{"formula": "clean Pt(111) surface", "case": "surface Pt atom (bonded to 9 Pt, and to Cl of the adsorbate; level with the adsorbate-free surface's top heavy atom; one of 6 alike) beside the adsorbed product of the step WCl4* → WCl3* + Cl* (earlier: WCl5 dissociates at its bond to Cl), areal coverage of 0.94 per square nanometer", "xc": "PBEsol ΔSCF on r2SCAN+rVV10 geometries", "remark": "its lab check passed, but had no case like this; the program warned about the relaxation's electronic state; the product may have lower forms", "Pt 4f7/2 BE (vs. E_F, one-point calibration to experiment) [eV]": 70.92, "Pt 4f7/2 BE shift from the substrate signal [eV]": -0.14}